r2SCAN run on IrCoAl2 in P4/mmm, no. 123 finished: electronic DOS in a window of about ±0.2 eV centered on the Fermi energy = 0.211 states/eV per atom, avg. Fermi velocity v_F = 6.401 10⁵ m/s, near-E_F spin polarization = 39.62 %, largest local spin magnetic moment μ_spin = 0.624 Bohr magnetons
r2SCAN run on Mn6NiBi2 in P-62m, no. 189, -3% (10-10) biaxial strain, out-of-plane dimension fixed finished: electronic DOS in a window of about ±0.2 eV centered on the Fermi energy = 0.278 states/eV per atom, largest local spin magnetic moment μ_spin = 4.052 Bohr magnetons, energy relative to the unstrained structure = 14.28 meV/atom, average in-plane stress (σ_xx + σ_yy)/2 (tensile > 0) = -4.349 GPa
r2SCAN run on Sc2Y2GaP5 in R-3m, no. 166 finished: electronic DOS in a window of about ±0.2 eV centered on the Fermi energy = 0.127 states/eV per atom
optB86b-vdW run on A15 trivanadium silicide, [111] axis strained uniaxially by -1.5% finished: electronic DOS in a window of about ±0.2 eV centered on the Fermi energy = 1.520 states/eV per atom
r2SCAN run on VCuCd2 in P4/mmm, no. 123 (remark: not the ground state) finished: electronic DOS in a window of about ±0.2 eV centered on the Fermi energy = 0.523 states/eV per atom, avg. Fermi velocity v_F = 4.984 10⁵ m/s, near-E_F spin polarization = 10.12 %, largest local spin magnetic moment μ_spin = 2.525 Bohr magnetons
rev-vdW-DF2 run on Sn2TiS3Te3 in P3m1 (remark: doubtful) finished: electronic DOS in a window of about ±0.2 eV centered on the Fermi energy = 0.492 states/eV per atom
BEEF-vdW run on Hg2CdTe3 in P-3m1 finished: electronic DOS in a window of about ±0.2 eV centered on the Fermi energy = 0.625 states/eV per atom
r2SCAN run on Au5Cu3 in I4mm finished: electronic DOS in a window of about ±0.2 eV centered on the Fermi energy = 0.261 states/eV per atom
vdW-DF-cx run on TiMnTe4 in P-3m1, -1.5% biaxial strain in the (0001) plane finished: electronic DOS in a window of about ±0.2 eV centered on the Fermi energy = 0.640 states/eV per atom, near-E_F spin polarization = -7.65 %, largest local spin magnetic moment μ_spin = 2.869 Bohr magnetons
r2SCAN+SOC run on HfSc2Pt2Ag3 in Amm2, no. 38, under 20 GPa pressure finished: electronic DOS in a window of about ±0.2 eV centered on the Fermi energy = 0.488 states/eV per atom
HSE06+D3(BJ) run on SnZr2Se3Te2S in Cm, no. 8 finished: electronic DOS in a window of about ±0.2 eV centered on the Fermi energy = 0.151 states/eV per atom
BEEF-vdW run on Pd3Tl2SeS in R3m, no. 160 finished: electronic DOS in a window of about ±0.2 eV centered on the Fermi energy = 0.672 states/eV per atom